Calculated properties

copper iron iodide CuFeI$_{4}$ in I$\bar{4}$ by MACE-MPA-0 (machine-learned potential) (remark: not the ground state) => formation energy -0.36 eV per atom
Ba-Mg-Sn compound BaMgSn in P4/nmm by HSE06 hybrid DFT (remark: doubtful: it includes the strain energy of another functional's geometry) => formation energy -0.67 eV per atom
tetragonal IrTi by MACE-MPA-0 (machine-learned potential) => formation energy -0.85 eV per atom
MgGePAs in I212121 by DFT-LDA => formation energy -0.27 eV per atom
CsOsF6 in R-3m by MS-B86bl => formation energy -1.99 eV per atom
barium lead telluride BaPb$_{3}$Te$_{4}$ in Cmmm by r2SCAN meta-GGA => formation energy -0.89 eV per atom
lithium yttrium arsenide Li$_{3}$YAs$_{2}$ in P$\bar{3}$m1 by DFT (PBEsol) => formation energy -1.02 eV per atom
RhCsKRbH$_{6}$ in P3m1 by r2SCAN meta-GGA => formation energy -0.37 eV per atom
TiNbMo2 in Pm by HSE06 hybrid DFT (remark: doubtful: it includes the strain energy of another functional's geometry) => formation energy -0.06 eV per atom
hafnium indium nitride Hf$_{2}$In$_{2}$N in R$\bar{3}$m by HSE06 hybrid DFT => formation energy -0.84 eV per atom
Cu2In in Fd-3m by optB88-vdW => formation energy 0.02 eV per atom; vs observed: Cu2In (η, P63/mmc): formation enthalpy -24 kJ/mol, or -0.0829 eV/atom
TaSbO$_{5}$ in P4/n by MACE-MPA-0 (machine-learned potential) => formation energy -2.13 eV per atom